Y₂ScAu(010) surface [Imm2], 7.6 Å thick layer
functional: r²SCAN
mean distance to the nearest neighbour: 2.905 Å
distance between the film's outermost nuclei: 5.618 Å
shortest distance between two atoms: 2.775 Å

Ga2NP [Cm], (010) surface, 5.3 Å film
functional: HSE06
mean distance to the nearest neighbour: 2.009 Å
distance between the film's outermost nuclei: 4.293 Å
shortest distance between two atoms: 1.851 Å